Computed values

r2SCAN run on YNiSiN [P4/nmm, no. 129] finished: maximum ρλ over the transport axes = 24.8 ×10⁻¹⁶ Ω m²